Crystal & Symmetry & Case & Functional & Remark & Result \\
\hline
a-SiO$_2$ terminated by OH at an areal density of 4.1 nm⁻² & - & band of the antisymmetric Mo-Cl stretch of Cl bonded to Mo (one mode per cell) at the reacting site after the step O-H* + (O)2MoCl3* → (O)3MoCl2* + HCl (earlier: MoCl5 binds at O-H and loses Cl as HCl, then the grafted group loses Cl as HCl to another O-H), 1.5 nm² cell & r2SCAN+rVV10 & such values missed their lab check in r2SCAN+rVV10; one small patch, and a learned potential made the glass; the product may have lower forms; less sure, as it couples to atoms that were held & harmonic wavenumber 405 cm-1; harmonic wavenumber with D in place of H 406 cm-1 \\
excess K atom in non-crystalline HfO$_2$ & - & charge +1, mean over cells' lowest sites & r2SCAN meta-GGA & this method missed its lab check; a learned potential made the glass & distance from K to its nearest atom 2.47 Å \\
amorphous multicomponent oxide with In, Ga and Zn cations in a mole ratio of 1:1:2 & - & In atom (bonded to 6 O; 2.66 Å from the defect) at interstitial H (charge +1; as a hydroxyl; nearest metals Zn at 2.4 Å, Zn at 2.4 Å, Zn at 2.5 Å, In at 2.7 Å and Zn at 2.8 Å) & HSE06 on r2SCAN geometries & such values missed their lab check, which had only other elements; a learned potential made the glass; includes a lasting rearrangement of the glass & quadrupole coupling C_Q of ¹¹⁵In -264 MHz \\
gas-phase ligand exchange via proton transfer Al(CH$_3$)$_2$Cl + CH$_3$C(O)OH → Al(CH$_3$C(O)O)(CH$_3$)Cl + CH$_4$ & - & - & r2SCAN-D4//ωB97X-D3(BJ) & - & reaction enthalpy at 298 K -219.8 kJ/mol \\
clean Co(0001) surface & - & C atom (bonded to 2 H, C and Al; C-C 1.53 Å, C-Al 1.98 Å) of intact adsorbed AlEt3, coverage 1.19 per nm² & r2SCAN on r2SCAN+rVV10 geometries & partly dissociated, with a bond stretched by over 18%; at best metastable, as a reacted form is lower & Bader charge of C (ground state) -0.65 e; Bader charge of C (with the core hole, counting its charge) -1.30 e; adsorbate's gain of Bader electrons with the core hole (which overstates the charge transfer) 0.58 \\
2H-WSe$_2$ & - & Re incorporated on the W sublattice, 2H polytype, at the measured lattice, charge -1, atom: Se with 2 W at 2.52 to 2.56 Å and 1 Re at 2.55 Å, 2.5 Å from the defect & PBEsol ΔSCF on r2SCAN geometries & such values missed their lab check, which had only other elements & core-level Se 3d binding-energy shift (relative to the perfect crystal) -0.39 eV \\
amorphous multicomponent oxide with In, Ga and Zn cations in a mole ratio of 2:3:1 & - & O atom (bonded to 2 In, 1 Ga and 1 Zn; 2.90 Å from the defect) at an O vacancy holding one H (charge -1; as H on metal; the missing O was bonded to 3 In and 1 Ga; nearest metals Ga at 2.0 Å, In at 2.3 Å, In at 2.3 Å, In at 2.4 Å and Ga at 2.8 Å) & HSE06 on r2SCAN geometries & such values missed their lab check; a learned potential made the glass; it may ionize in a larger cell; metals trap two of the electrons, and in HSE06 such forms are almost never as stable as charge +1; includes a lasting rearrangement of the glass & quadrupole coupling C_Q of ¹⁷O 3.59 MHz \\
4H-SiC & P63mc & Hg on Si's site, 4H polytype, charge -1, spin 1/2, on the hexagonal site of Si, about C1 symmetry, nucleus: Hg with 4 C at 2.15 to 2.22 Å, part of the defect, 2.22 Å from the atom with the most spin & DD-PBE0 on HSE06 geometries & - & net spin on the atom (in its Voronoi cell) 0.110 electrons \\
WOF adsorbed on the F-precovered (9.6 nm⁻²), Si-terminated (112) surface of tetragonal WSi$_2$ & - & 1.24 nm² cell & r2SCAN+rVV10//rev-vdW-DF2 & the same calculation in rev-vdW-DF2 missed its lab check on clean surfaces; the surface itself rearranges; the layer rearranges into a higher form than its reference, and a lower one may exist; may include a further rebuilding of the surface & adsorption energy (negative if bound) -5.46 eV; change in adsorption energy from the clean surface (positive if weaker) 0.66 eV \\
HfO2 & Pca21 & Y on Hf's site next to interstitial H, charge +1, C1 symmetry, local vibrational mode: the highest of 2, mainly a stretch of O-H & HSE06 at r2SCAN's lattice & - & harmonic wavenumber 3673 cm-1 \\
an intermediate of the gas-phase reaction Ru(C2H5)Cp(CO)2 + C6H5OH → Ru(OC6H5)Cp(CO)2 + C2H6 & - & singlet, in which the incoming O or N is bound to a CO's carbon; second reactant: a molecular model of a phenolic hydroxyl; surface modeled: an oxidised carbon mask, or a resist & r2SCAN-D4//ωB97X-D3(BJ) & not checked against measurements & enthalpy at 298 K relative to the separated reactants 73.9 kJ/mol \\
monoclinic Ga$_2$O$_3$ & - & S incorporated on the O sublattice neighboring N incorporated on the O sublattice, in its lowest form at each charge & HSE06 hybrid DFT & not checked against measurements & lowest principal value of the elastic dipole (positive if it expands the crystal) (charge -1, Fermi level at the valence band top) 13.8 eV; middle principal value of the elastic dipole (positive if it expands the crystal) (charge -1, Fermi level at the valence band top) 14.8 eV; highest principal value of the elastic dipole (positive if it expands the crystal) (charge -1, Fermi level at the valence band top) 20.6 eV \\
reaction SiN(CH3)2* → N(CH3)2* + Si* on Ru/Si-terminated CsCl-type RuSi(110) precovered with 14.4 Si per nm² & - & 0.97 nm² cell & harmonic transition-state theory on RPBE//rev-vdW-DF2 & the surface itself rearranges; an adsorbed state may be short-lived & log10 of the backward rate constant in s⁻¹ (300 °C, per site at unit coverages) 4.0 \\
bare wurtzite ZnO(10-10) & - & ordered monolayer of the alcohol C4H10O (R-OH → RO* + H*, R = butyl, H* on a surface anion), 2.98 molecules per nm², 1 per cell & r2SCAN+rVV10 on rev-vdW-DF2 geometries & this kind of calculation missed its lab check; such changes were mostly too negative & change in work function on coating (the step in the vacuum level, with no band bending) -0.43 eV \\
bulk Al2O3 & R-3c & etch reaction 1/2 Al2O3(s) + 3 iPrOH(g) → Al(OiPr)3(g) + 1.5 H2O(g) & r2SCAN+rVV10 & - & overall reaction energy per atom removed 2.40 eV \\
CH$_3$CH$_2$I* → C$_2$H$_5$* + I* on Cp-precovered Mo(110) (2.3 Cp/nm²) & - & 1.75 nm² cell & r2SCAN+rVV10//rev-vdW-DF2 & not checked against measurements & reaction energy (each species adsorbed separately) -2.38 eV \\